Computed values

With HSE06, we obtain for GaVO3 (space group P21/m) an electronic contribution to the dielectric constant of 3.91, a refractive index of 1.98, a Δn of 0.155, a normal-incidence reflectance below the band gap of 0.108 and an electronic contribution to the polarizability of 6.68 Å³ per formula unit.

With r2SCAN, we obtain for Ca2LaTaO6 (space group Pc) an enthalpy of formation of -3.45 eV per atom.

With r²SCAN+rVV10, we obtain for ZnBeTe2 (space group Cm) (at 300 K) a frequency below which phonons contribute 50% of κL of 39 1/cm and a frequency below which phonons contribute 90% of κL of 91 1/cm.

Calculations on IrSiS (space group P21/c) with r2SCAN yield an electronic contribution to the dielectric constant of 13.2, an ionic dielectric constant ε_ion of 3.39, a refractive index of 3.63, a Δn of 0.194, a normal-incidence reflectance below the band gap of 0.322 and an electronic contribution to the polarizability of 9.16 Å³ per formula unit.

With HSE06 with spin–orbit coupling, we obtain for holes in LiCdBO3 (space group P-1) a 300 K Seebeck coefficient when doped to 1e+18 carriers per cubic centimeter of 770 μV K⁻¹, a 300 K Seebeck coefficient when doped to 1e+19 carriers per cubic centimeter of 572 μV K⁻¹, a 300 K Seebeck coefficient when doped to 1e+20 carriers per cubic centimeter of 374 μV K⁻¹ and a 300 K Seebeck coefficient when doped to 1e+21 carriers per cubic centimeter of 182 μV K⁻¹.

With r²SCAN+rVV10, we obtain for SrAg2SnSe2S2 (space group C2) a maximum phonon wavenumber of 363 1/cm, a highest LO phonon frequency at Γ of 363 1/cm, an average phonon frequency of 136 1/cm, a ΘD from the first moment of the phonon DOS of 260 K, a width of the largest phonon bandgap of 68 1/cm and a zero-point energy (ZPE) of 25.2 meV atom⁻¹.

Calculations on InNbB2O6 (space group Pmn21) with r2SCAN (remark: has imaginary modes; without LO-TO splitting) yield a highest Γ-point phonon frequency of 1508 1/cm.

With HSE06 with spin–orbit coupling, we obtain for hole transport in Ba2WS5 (space group I4mm) a 900 K Seebeck coefficient when doped to 1e+18 carriers per cubic centimeter of 655 μV K⁻¹, a 900 K Seebeck coefficient when doped to 1e+19 carriers per cubic centimeter of 467 μV K⁻¹, a 900 K Seebeck coefficient when doped to 1e+20 carriers per cubic centimeter of 277 μV K⁻¹ and a 900 K Seebeck coefficient when doped to 1e+21 carriers per cubic centimeter of 130 μV K⁻¹.

With r²SCAN with spin–orbit coupling, we obtain for Ag6SiO4(SO4) (space group I4_1/amd) (remark: The undoped crystal's own electrons and holes change the coefficient by 10 μV/K or more up to 10¹⁹ per cm³ at 300 K, up to 10²⁰ at 600 K and up to 10²⁰ at 900 K, and the second set's often at heavier doping and lower temperature too. Those values, of which some even have their sign reversed, hang on the gap, and on giving electrons and holes the same relaxation time. r2SCAN usually makes a gap too narrow. HSE06 gives these bands a gap of 0.90 eV) a thermoelectric power of the undoped crystal at 300 K with density-of-states scattering of -181 μV K⁻¹, a thermoelectric power of the undoped crystal at 600 K with density-of-states scattering of -141 μV K⁻¹ and a thermoelectric power of the undoped crystal at 900 K with density-of-states scattering of -131 μV K⁻¹.

Calculations on alpha-HfNBr (at 600 K) with r²SCAN+rVV10 yield a κph ∥ a of 6.7 W/m·K, a lattice thermal conductivity along [010] of 5.7 W/m·K and a κ_lat (c axis) of 0.45 W/m·K.

With r²SCAN+U, we obtain for RbZnVF6 (space group Imma) an E_hull of 16 meV atom⁻¹ and a density of 3.78 g/cc.

With r²SCAN with spin–orbit coupling, we obtain for sulvanite-type Cu3VTe4 (space group P-43m) (remark: The undoped crystal's own electrons and holes change the coefficient by 10 μV/K or more up to 10¹⁸ per cm³ at 600 K and up to 10¹⁹ at 900 K, and the second set's often at heavier doping and lower temperature too. Those values hang on the gap, and on giving electrons and holes the same relaxation time. r2SCAN usually makes a gap too narrow. HSE06 gives these bands a gap of 1.00 eV) an intrinsic conductivity per unit relaxation time (σ/τ) at T = 600 K of 0.028 ×10¹⁸ per Ω m s and an intrinsic conductivity per unit relaxation time (σ/τ) at T = 900 K of 0.41 ×10¹⁸ per Ω m s.